r2SCAN predicts that tetragonal TiPd$_{12}$Bi$_3$ (P4/mmm) has an interband contribution to ε$_2$ at 3 eV of 16 and an interband contribution to ε$_2$ at 5 eV of 7.2. r2SCAN predicts that hexagonal Ta$_7$Fe$_3$B$_8$ (P6/mmm) has an interband contribution to ε$_2$ at 3 eV of 17 and an interband contribution to ε$_2$ at 5 eV of 11. r2SCAN predicts that YRuIn4 (Pmma) has an interband contribution to ε$_2$ at 3 eV of 18 and an interband contribution to ε$_2$ at 5 eV of 9.0. r2SCAN predicts that La2YAl2 (P4/mbm) has an interband contribution to ε$_2$ at 3 eV of 6.7 and an interband contribution to ε$_2$ at 5 eV of 6.6. r2SCAN predicts that Mg4Au5Sb (P4/mmm) has an interband contribution to ε$_2$ at 3 eV of 5.8 and an interband contribution to ε$_2$ at 5 eV of 3.4. r2SCAN gives orthorhombic TaNb$_{14}$W (Cmmm) an interband contribution to ε$_2$ at 3 eV of 19 and an interband contribution to ε$_2$ at 5 eV of 24. r2SCAN gives tetragonal Pu$_2$TcIn (P4/mmm) an interband contribution to ε$_2$ at 0.5 eV of 99, an interband contribution to ε$_2$ at 0.75 eV of 69, an interband contribution to ε$_2$ at 1 eV of 57, an interband contribution to ε$_2$ at 1.25 eV of 49, an interband contribution to ε$_2$ at 1.5 eV of 40 and an interband contribution to ε$_2$ at 2 eV of 24. r2SCAN predicts that orthorhombic BaAg$_5$Ga$_2$ (Immm) has an interband contribution to ε$_2$ at 0.5 eV of 59, an interband contribution to ε$_2$ at 0.75 eV of 43, an interband contribution to ε$_2$ at 1 eV of 36, an interband contribution to ε$_2$ at 1.25 eV of 33, an interband contribution to ε$_2$ at 1.5 eV of 22 and an interband contribution to ε$_2$ at 2 eV of 13.